Crystal, Symmetry, Functional, Computed smallest direct gap [eV]
SnTeS4, #10, LDA (VWN)+SOC, 1.118